{"compound": "a shorted capacitor of polar (Pca21) HfO2 (001) between Ti(0001) electrodes", "system": "8 cation planes thick, hcp Ti strained to fit the film, abrupt single-domain model, polarization counted from cubic fluorite", "method": "LDA on r2SCAN+rVV10 geometries", "remark": "the same calculation in r2SCAN+rVV10 missed its lab check; includes any change in the interface's bonding", "electron barrier change ΔΦ_n upon polarization switching (away from the electrode minus toward it) [eV]": 0.21}
{"compound": "short-circuited W(110)/Hf₀.₅Zr₀.₅O₂(001)/W(110) capacitor with a polar Pca2_1 film", "system": "8 cation planes thick, ordered alloy, bcc W strained to fit the film, abrupt single-domain model, polarization counted from cubic fluorite, with Al in place of all the outermost cations and 1/2 O removed for each outermost cation at its top interface, at the bottom electrode", "method": "TASK on r2SCAN+rVV10 geometries", "remark": "the same calculation in r2SCAN+rVV10 missed its lab check; includes any change in the interface's bonding", "electron barrier change ΔΦ_n upon polarization switching (away from the electrode minus toward it) [eV]": -0.44}
{"compound": "polar tetragonal (P4mm) BaTiO₃(001) slab between the (001) faces of two short-circuited platinum electrodes", "system": "17-cation-layer film, BaO termination, biaxial epitaxial strain of -2%, fcc-Pt strained to the film lattice, abrupt monodomain model", "method": "TASK on r2SCAN+rVV10 geometries", "remark": "the same calculation in r2SCAN+rVV10 missed its lab check; includes any change in the interface's bonding", "electron barrier change ΔΦ_n upon polarization switching (away from the electrode minus toward it) [eV]": -0.49}
{"compound": "a shorted capacitor of polar (Pca21) HfO2 (001) between Ta(110) electrodes", "system": "8 cation planes thick, bcc Ta strained to fit the film, abrupt single-domain model, polarization counted from cubic fluorite", "method": "PBEsol with a finer k-mesh on r2SCAN+rVV10 geometries", "remark": "the same calculation in r2SCAN+rVV10 missed its lab check; includes any change in the interface's bonding", "electron barrier change ΔΦ_n upon polarization switching (away from the electrode minus toward it) [eV]": -0.42}
{"compound": "(111)-oriented polar orthorhombic Hf₀.₅Zr₀.₅O₂ (space group Pca2_1) between short-circuited tungsten-terminated WN(0001) electrodes", "system": "idealized single-domain stack with sharp interfaces, ordered alloy film of 6 cation planes, its in-plane lattice imposed on WN (NiAs prototype), polarization taken as the change from cubic fluorite", "method": "spin-polarized r2SCAN+rVV10 on geometries relaxed without spin", "remark": "the same calculation in r2SCAN+rVV10 missed its lab check; includes any change in the interface's bonding", "electron barrier change ΔΦ_n upon polarization switching (away from the electrode minus toward it) [eV]": -0.62}
{"compound": "short-circuited Ru(0001)/Hf₀.₅Zr₀.₅O₂(111)/Ru(0001) capacitor with a polar Pca2_1 film", "system": "6 cation planes thick, ordered alloy, at +2% biaxial strain, hcp Ru strained to fit the film, abrupt single-domain model, polarization counted from cubic fluorite", "method": "RPBE on r2SCAN+rVV10 geometries", "remark": "the same calculation in r2SCAN+rVV10 missed its lab check; includes any change in the interface's bonding", "electron barrier change ΔΦ_n upon polarization switching (away from the electrode minus toward it) [eV]": -0.17}
{"compound": "LaNiO₃(001)/Pca2_1-Hf₀.₅Zr₀.₅O₂(001)/LaNiO₃(001) heterostructure in short circuit with LaO electrode termination at both interfaces", "system": "8 cation planes thick, ordered alloy, cubic perovskite LaNiO3 strained to fit the film, abrupt single-domain model, polarization counted from cubic fluorite", "method": "RPBE on r2SCAN+rVV10 geometries", "remark": "the same calculation in r2SCAN+rVV10 missed its lab check; the electrode is strained by up to 6.2%; an electrode reconstructed; includes any change in the interface's bonding", "electron barrier change ΔΦ_n upon polarization switching (away from the electrode minus toward it) [eV]": 0.30}
{"compound": "(001)-oriented polar orthorhombic ZrO₂ (space group Pca2_1) between short-circuited titanium-terminated TiN(111) electrodes", "system": "8 cation layers thick, TiN (NaCl structure) strained to the film's in-plane lattice, single-domain state, abrupt interfaces, polarization zero at cubic fluorite", "method": "PBEsol on r2SCAN+rVV10 geometries", "remark": "the same calculation in r2SCAN+rVV10 missed its lab check; a band edge is near the Fermi level in r2SCAN+rVV10, so carriers may spill into the film; includes any change in the interface's bonding", "electron barrier change ΔΦ_n upon polarization switching (away from the electrode minus toward it) [eV]": 0.48}
{"compound": "a shorted capacitor of tetragonal (P4mm) BaTiO3 (001) between RuO2-ended SrRuO3(001) electrodes", "system": "17 cation planes thick, ending in BaO, cubic perovskite SrRuO3 strained to fit the film, abrupt single-domain model, with Ca in place of all the outermost cations at its top interface, at the top electrode", "method": "RPBE on r2SCAN+rVV10 geometries", "remark": "the same calculation in r2SCAN+rVV10 missed its lab check; sensitive to spin; a band edge may be pinned at the Fermi level; a band edge is near the Fermi level in r2SCAN+rVV10, so carriers may spill into the film; includes any change in the interface's bonding", "electron barrier change ΔΦ_n upon polarization switching (away from the electrode minus toward it) [eV]": 0.66}
{"compound": "a shorted capacitor of polar (Pca21) HfO2 (001) between Mo-ended MoN(0001) electrodes", "system": "8 cation planes thick, NiAs-type MoN strained to fit the film, abrupt single-domain model, polarization counted from cubic fluorite", "method": "spin-polarized r2SCAN+rVV10 on geometries relaxed without spin", "remark": "the same calculation in r2SCAN+rVV10 missed its lab check; the electrode is strained by up to 5.7%; includes any change in the interface's bonding", "electron barrier change ΔΦ_n upon polarization switching (away from the electrode minus toward it) [eV]": -0.46}
{"compound": "(001)-oriented polar orthorhombic HfO₂ (space group Pca2_1) between short-circuited oxygen-terminated RuO₂(100) electrodes", "system": "8 cation planes thick, rutile RuO2 strained to fit the film, abrupt single-domain model, polarization counted from cubic fluorite", "method": "TASK on r2SCAN+rVV10 geometries", "remark": "the same calculation in r2SCAN+rVV10 missed its lab check; an electrode reconstructed; sensitive to spin; includes any change in the interface's bonding", "electron barrier change ΔΦ_n upon polarization switching (away from the electrode minus toward it) [eV]": 1.87}
{"compound": "a shorted capacitor of tetragonal (P4mm) PbTiO3 (001) between Ru-ended RuAl(001) electrodes", "system": "17 cation planes thick, ending in PbO, CsCl-type RuAl strained to fit the film, abrupt single-domain model", "method": "PBEsol on r2SCAN+rVV10 geometries", "remark": "the same calculation in r2SCAN+rVV10 missed its lab check; the electrode is strained by up to 8.0%; includes any change in the interface's bonding", "electron barrier change ΔΦ_n upon polarization switching (away from the electrode minus toward it) [eV]": -0.13}